First-principles data

- TaSnAlO$_{6}$ (P4$_{2}$nm): DFT-r2SCAN density 7.18 g/cm³, energy above competing phases 37 meV/atom, cohesive energy 6.26 eV/atom
- iridium trifluoride (R-3c): r2SCAN+rVV10 net magnetic moment 0.00 μB per atom
- CrAlZnSe$_{4}$ (Imma): DFT-r2SCAN net magnetic moment 0.00 μB per atom
- In$_{3}$Cu$_{3}$Pd$_{4}$Ni$_{2}$ (I4/mmm): DFT-r2SCAN formation energy -0.31 eV per atom
- Y2Zr5O13 (P1), interstitial He: DFT-r2SCAN (remark: in a cell of 20 atoms) binding energy of one added He atom -1.08 eV, volume that one added He atom takes up 2.7 Å³
- ZrLa$_{2}$CaO$_{6}$ (P2$_{1}$/c): DFT-r2SCAN net magnetic moment 0.00 μB per atom
- 1T'-TaTe2 (C2/m): r2SCAN+rVV10 net magnetic moment 0.00 μB per atom
- ZrHf$_{2}$B$_{6}$ (P6/mmm): DFT-r2SCAN calculated band gap 0.00 eV
- MoNb$_{2}$O$_{8}$ (Cmcm): DFT-HSE06 calculated least direct gap 2.35 eV, calculated band gap with spin-orbit coupling 2.34 eV
- TcTi$_{15}$Pb$_{8}$O$_{39}$N (Cm), (110) slab: DFT-r2SCAN surface energy 0.77 J/m²
- Mg$_{3}$B$_{2}$N$_{4}$ (Ccce): DFT-HSE06 calculated least direct gap 3.31 eV, density 1.84 g/cm³, energy above competing phases 179 meV/atom
- TaCo$_{24}$Se$_{50}$ (P-3m1): r2SCAN+rVV10 shear modulus 26 GPa, Young's modulus 69 GPa
- HfZr4N4 (I4/m), (001) surface: BEEF-vdW, on RPBE's structures adsorption energy of H by BEEF-vdW -0.52 eV, adsorption energy of OH by BEEF-vdW -1.69 eV, adsorption energy of H less that of OH by BEEF-vdW 1.18 eV
- Ni3CoO6 (P-1): DFT-r2SCAN density 6.22 g/cm³, cohesive energy 4.71 eV/atom, states at Fermi level 0.32 per eV per atom
- MgPd3Te4 (P-3m1): DFT-PBEsol bulk modulus 88 GPa
- Gd2WO6 (P212121): DFT-r2SCAN free energy of adsorbed OH 1.76 eV, overpotential of oxygen evolution 1.21 V, free energy of the step from OH to O 2.44 eV, distance from 1.6 eV of the free energy of the step from OH to O 0.84 eV
- Nb$_{3}$Ta$_{2}$Te$_{4}$ (C2/m): DFT-r2SCAN net magnetic moment 0.00 μB per atom
- PaAcC$_{2}$ (R-3m): DFT-r2SCAN bulk modulus 122 GPa
- Cs2Lu2Ti3O10 (C2/c): r2SCAN+U+rVV10 density 6.50 g/cm³, energy above competing phases 12 meV/atom
- farringtonite Mg3(PO4)2 (P21/c): DFT-r2SCAN net magnetic moment 0.00 μB per atom
- Ta$_{3}$IrIn$_{3}$Bi$_{8}$SbO$_{28}$ (P1): DFT-HSE06 net magnetic moment 0.00 μB per atom
- YbAl2Se4 (Cccm): DFT-HSE06 calculated band gap 2.86 eV
- Si$_{6}$Se (Cmcm): r2SCAN+rVV10 formation energy -0.07 eV per atom
- ZrCr$_{4}$N$_{5}$ (C2/m), (31-2) slab: DFT-r2SCAN surface energy 1.36 J/m²